Simulation summary

3C-SiC (F-43m), B on Si's site next to B on Si's site, in its lowest form at each charge / r²SCAN (remark: not checked against measurements) / lowest diagonal component of the elastic dipole tensor in its principal axes, for charge state -1 and a Fermi level at the valence band edge (positive if it swells the crystal) -17.8 eV / middle principal elastic dipole moment at charge -1, Fermi level at VBM (sign convention: positive expands the crystal) -16.9 eV / largest eigenvalue of the defect force-dipole tensor at charge -1, with the Fermi level at the valence band edge (positive when the defect expands the lattice) -8.7 eV